DFT results

When BaSrPdAg (C2) is calculated with DFT (r2SCAN), the computed band gap is 0.0 eV.
We ran hybrid DFT (HSE06) on the (101) surface plane of tetragonal Sr$_2$PdGa$_{10}$ (I4/mmm) (4.3 Å film) and found that its work function is 3.8 eV.
When a neutral Mg-on-Au antisite in Mg3Pt2Au (P4/mmm) (54-atom cell) is calculated with r2SCAN+SOC, the density of states within about 0.4 eV of the Fermi level is 0.247 states/eV per atom.
When CuAuO2 (I4122) is calculated with DFT (r2SCAN), the density of states within about 0.4 eV of the Fermi level is 0.472 states/eV per atom.
When undoped Ga2S3 (Cc) is measured, the band gap is 3.2 eV. We ran PBEsol0 on Co at the Ga position (Co$_\text{Ga}$) (site 1 of 2) in hexagonal gallium(III) sulfide (1 in 12) (remark: doubtful) and found that its computed widest gap near the Fermi level is 1.942 eV.
We ran r2SCAN+rVV10 on N at the O position (N$_\text{O}$) in rhombohedral AcOH (R$\bar{3}$m) (1 in 8) and found that its net spin moment of the cell is 1 μB.
When orthorhombic La$_2$Rh$_2$Au (Cmmm) is calculated with MACE-MPA-0 (machine-learned potential), the volume is 23 Å³ per atom.
We ran DFT (PBEsol) on NaTeAsO5 (P-1) and found that its onset of strong absorption (10 per μm) is 3.473 eV, its reflectance at 589 nm is 13.45 %, its refractive index at 589 nm is 2.158, its extinction coefficient at 589 nm is 0.000, its refractive index at 193 nm is 1.724 and its extinction coefficient at 193 nm is 0.980.
When the (10$\bar{1}$0) surface plane of trigonal Ir$_5$Pd (P$\bar{3}$m1) (9.4 Å film) is calculated with DFT (r2SCAN), the work function is 5.3 eV.
We ran DFT (PBEsol) on the (100) surface of EuCuGa3 (I4mm) (4.2 Å film) (remark: not the ground state) and found that its mean distance to the nearest neighbour is 2.584 Å, its distance between the film's outermost nuclei is 2.417 Å and its shortest distance between two atoms is 2.450 Å.
We ran TPSS on the (010) surface plane of orthorhombic CsNa$_2$H$_3$ (Immm) (9.5 Å film) and found that its electron affinity is 0.7 eV.
We ran DFT (r2SCAN) on orthorhombic Cr$_2$Fe (Fmmm) and found that its energy of formation is 0.3 eV per atom.
We ran DFT (PBEsol) on triclinic Cu$_4$Hg$_2$SiGeS$_4$Se$_4$ (P1) and found that its energy of formation is -0.3 eV per atom.
When HfNbCoGe2 (C2/m) is calculated with DFT (r2SCAN), the volume is 16 Å³ per atom.
When the (100) surface plane of tetragonal Ti$_2$Pt$_2$Pd (P4/mbm) (3.6 Å film) is calculated with r2SCAN+SOC, the work function is 4.6 eV.
When the (001) surface of RuAl2 (I4/mmm) (8.4 Å film) is calculated with DFT-LDA (remark: doubtful: it includes the strain energy of another functional's geometry), the surface energy is 1.9 J/m².
When a neutral Zn-on-Mg antisite (Zn$_\text{Mg}$) (site 2 of 2) in monoclinic Mg$_2$Zn$_4$S$_5$Se (Cm) (36-atom cell, from the pure elements) is calculated with DFT (PBEsol), the defect formation energy is 1.2 eV.
We ran DFT (r2SCAN) on the (110) surface of Ni5Cu (P4/mmm) (3.5 Å film) and found that its work function is 4.9 eV.
We ran GAM on the (110) surface plane of triclinic K$_2$MnHgCl$_6$ (P$\bar{1}$) (7.2 Å film) (remark: not the ground state) and found that its electron affinity is 3.8 eV.
When Sb substituting for Te (site 3 of 4) in Mg3Zn5Se4Te4 (Pm) (1 in 8) is calculated with hybrid DFT (HSE06) (remark: doubtful: it includes the strain energy of another functional's geometry), the substitution energy is 2.2 eV.
We ran hybrid DFT (HSE06) on the (010) surface plane of monoclinic ZrTiTe$_3$ (P2$_1$/m) (3.8 Å film) and found that its computed band gap is 0.5 eV.
When Se at the Te position (Se$_\text{Te}$) in orthorhombic La$_2$NTe (Cccm) (1 in 8) is calculated with DFT-LDA, the density of states within about 0.4 eV of the Fermi level is 0.520 states/eV per atom.
We ran r2SCAN+D3(BJ)+SOC on orthorhombic Cu$_{10}$Hg$_4$AlGa (Cmmm) and found that its density of states within about 0.4 eV of the Fermi level is 0.236 states/eV per atom.
We ran DFT (PBEsol) on the (110) surface plane of tetragonal Pd$_3$NiCu$_2$ (P4/mmm) (8.3 Å film) and found that its density of states within about 0.2 eV of the Fermi level is 0.932 states/eV per atom, its spin polarisation near the Fermi level is -60.82 % and its largest spin moment on one atom is 0.938 μB.